Calculated properties

The (221) facet of Nb₂ReB₂ (niobium rhenium boride) in P4/mbm, tetragonal was studied in GGA-PBEsol, where its surface energy equals 3.59 J/m2.
Within r²SCAN, AlSbO₄ (010) in Cmmm, orthorhombic is found to have a surface energy of 0.81 J/m2.
Within r²SCAN, Mg₂AsI₃Br₄ (101̄2) in P3̄, trigonal is found to have a surface energy of 0.10 J/m2.
The (01-15) surface of InSnS2 in R-3m was studied in r2SCAN+rVV10 (remark: perhaps lowered by a distortion), where its surface energy equals 0.14 J/m2.
The (100) facet of NiPtO₃ (nickel platinum oxide) in Pna2₁, orthorhombic was studied in r2SCAN+U, where its surface energy equals 1.97 J/m2.
Rb₂BrCl₅ (100) in P2₁/m, monoclinic was studied in r²SCAN, where its surface energy equals 0.12 J/m2.
The (100) facet of Ti-Nb compound TiNb₂ in P2₁/m, monoclinic was studied in r2SCAN+rVV10, where its surface energy equals 2.50 J/m2.
The (021) facet of Cs₃TaTe₄ (cesium tantalum telluride) in Pnma, orthorhombic was studied in r2SCAN+rVV10, where its surface energy equals 0.26 J/m2.
Within r²SCAN, alpha-ThSi2-type LaSi₂ (112) is found to have a surface energy of 0.76 J/m2.
Within r2SCAN+rVV10, the (211) surface of Ag3Sn2Ge3P6 in I-43m (remark: may be polar) is found to have a surface energy of 1.00 J/m2.
NaCr(SeO₃)₂ (011̄1) in P3, trigonal was studied in r2SCAN+U, where its surface energy equals 0.59 J/m2.
Within r²SCAN, Cu₁₅Zn₈GeS₂₄ (101̄4) in P3m1, trigonal is found to have a surface energy of 0.56 J/m2.